Computed values

| Formula | Symmetry | Functional | Result |
|---|---|---|---|
| LaYPt₂Ge₄ | Immm, No. 71 | r2SCAN meta-GGA | unscreened intraband plasma energy 3.48 eV; lowest bare plasma energy over all polarisations 2.50 eV; first (lowest) plasmon energy 15.59 eV; solar absorptance αs (opaque) 49 %; visible light transmittance of a 10 nm film 25 %; hyperbolic window width 0.00 eV |
| BaZn₂ | C2/m, No. 12 | r2SCAN meta-GGA | unscreened intraband plasma energy 2.40 eV; lowest bare plasma energy over all polarisations 1.52 eV; first (lowest) plasmon energy 9.36 eV; plasmonic quality factor −ε1/ε2 at 633 nm 0.22; solar absorptance αs (opaque) 41 %; visible light transmittance of a 10 nm film 32 % |
| Ba2AuIn7 | P-4m2 | r2SCAN meta-GGA | unscreened intraband plasma energy 4.32 eV; lowest bare plasma energy over all polarisations 2.96 eV; first (lowest) plasmon energy 10.40 eV; plasmonic quality factor −ε1/ε2 at 633 nm 0.20; solar absorptance αs (opaque) 38 %; visible light transmittance of a 10 nm film 21 % |
| CaZn5Ga7 | Imm2 | r2SCAN meta-GGA | unscreened intraband plasma energy 6.58 eV; lowest bare plasma energy over all polarisations 6.18 eV; first (lowest) plasmon energy 13.21 eV; plasmonic quality factor −ε1/ε2 at 633 nm 1.2; solar absorptance αs (opaque) 16 %; visible light transmittance of a 10 nm film 10 % |
| Sc2PdZn | P4/mmm | r2SCAN meta-GGA | unscreened intraband plasma energy 5.09 eV; lowest bare plasma energy over all polarisations 4.92 eV; first (lowest) plasmon energy 12.67 eV; plasmonic quality factor −ε1/ε2 at 633 nm 0.36; solar absorptance αs (opaque) 42 %; visible light transmittance of a 10 nm film 44 % |
| La₃RuAu₂ | Cmmm, No. 65 | r2SCAN meta-GGA | unscreened intraband plasma energy 3.78 eV; lowest bare plasma energy over all polarisations 3.57 eV; first (lowest) plasmon energy 10.97 eV; plasmonic quality factor −ε1/ε2 at 633 nm 0.11; solar absorptance αs (opaque) 41 %; visible light transmittance of a 10 nm film 24 % |
| ruthenium(VI) oxide | P6₃22, No. 182 | r2SCAN meta-GGA | unscreened intraband plasma energy 2.41 eV; lowest bare plasma energy over all polarisations 1.95 eV; first (lowest) plasmon energy 4.09 eV; energy width of the transparent range above the plasmon 0.00 eV; plasmonic quality factor −ε1/ε2 at 633 nm 0.40; solar absorptance αs (opaque) 39 % |
| Ba₂ZnGe₂ | C2/m, No. 12 | r2SCAN meta-GGA | unscreened intraband plasma energy 1.56 eV; lowest bare plasma energy over all polarisations 1.02 eV; first (lowest) plasmon energy 10.36 eV; solar absorptance αs (opaque) 57 %; visible light transmittance of a 10 nm film 31 %; hyperbolic window width 0.00 eV |
| NaLaCu₂P₂ | P-3m1, No. 164 | r2SCAN meta-GGA | unscreened intraband plasma energy 1.85 eV; lowest bare plasma energy over all polarisations 1.39 eV; first (lowest) plasmon energy 0.56 eV; energy width of the transparent range above the plasmon 0.28 eV; solar absorptance αs (opaque) 63 %; visible light transmittance of a 10 nm film 38 % |
| Zr₅AlSb₃ | P6₃/mcm, No. 193 | r2SCAN meta-GGA | unscreened intraband plasma energy 2.34 eV; lowest bare plasma energy over all polarisations 2.22 eV; first (lowest) plasmon energy 17.47 eV; plasmonic quality factor −ε1/ε2 at 633 nm 0.03; solar absorptance αs (opaque) 44 %; visible light transmittance of a 10 nm film 26 % |
| Ti₂Rh₃Ir₃ | Pmmm, No. 47 | r2SCAN meta-GGA | unscreened intraband plasma energy 5.91 eV; lowest bare plasma energy over all polarisations 5.31 eV; first (lowest) plasmon energy 12.01 eV; solar absorptance αs (opaque) 35 %; visible light transmittance of a 10 nm film 8 %; hyperbolic window width 0.00 eV |
| LaSc₃Co | Pm-3m, No. 221 | r2SCAN meta-GGA | unscreened intraband plasma energy 2.94 eV; first (lowest) plasmon energy 12.18 eV; solar absorptance αs (opaque) 44 %; visible light transmittance of a 10 nm film 21 %; interband ε2 averaged over 800–2500 nm 30 |